Simulation summary

Q: What does r2SCAN meta-GGA give for MgPd2In (Fm-3m)?
A: The electrical resistivity due to phonon scattering at room temperature in the direction of highest conductivity, calculated with r²SCAN is 6.18 uOhm cm, the maximum-to-minimum directional resistivity ratio from the r²SCAN functional is 1, the r2SCAN electron-phonon resistivity at 77 K in the Ziman approximation is 1.27 uOhm cm, the r2SCAN phonon-limited TCR at room temperature is 0.35 % per K, the Drude relaxation time at room temperature is 12.4 fs and the plasma energy ħω_p (r2SCAN) is 8.00 eV.

Task: estimate the r2SCAN meta-GGA result for VReRhGa (F-43m, cubic).
Answer: electrical resistivity due to phonon scattering at room temperature in the direction of highest conductivity, calculated with r²SCAN 47.51 uOhm cm, maximum-to-minimum directional resistivity ratio from the r²SCAN functional 1, r2SCAN electron-phonon resistivity at 77 K in the Ziman approximation 6.70 uOhm cm, r2SCAN phonon-limited TCR at room temperature 0.368 % per K, r2SCAN Drude scattering time τ at room temperature 27.8 fs and plasma energy ħω_p (r2SCAN) 1.93 eV

Task: estimate the r2SCAN meta-GGA result for LaTiSn3 (P6_3/mmc, hexagonal).
Answer: electrical resistivity due to phonon scattering at room temperature in the direction of highest conductivity, calculated with r²SCAN 40.97 uOhm cm, maximum-to-minimum directional resistivity ratio from the r²SCAN functional 1, r2SCAN electron-phonon resistivity at 77 K in the Ziman approximation 7.11 uOhm cm, r2SCAN phonon-limited TCR at room temperature 0.36 % per K, r2SCAN Drude scattering time τ at room temperature 21.0 fs and plasma energy ħω_p (r2SCAN) 2.38 eV

Task: estimate the r2SCAN meta-GGA result for ZrGeSi (Cmcm, orthorhombic).
Answer: electrical resistivity due to phonon scattering at room temperature in the direction of highest conductivity, calculated with r²SCAN 14.92 uOhm cm, maximum-to-minimum directional resistivity ratio from the r²SCAN functional 3.81, r2SCAN electron-phonon resistivity at 77 K in the Ziman approximation 2.34 uOhm cm, r2SCAN phonon-limited TCR at room temperature 0.386 % per K, r2SCAN Drude scattering time τ at room temperature 21.9 fs and plasma energy ħω_p (r2SCAN) 3.30 eV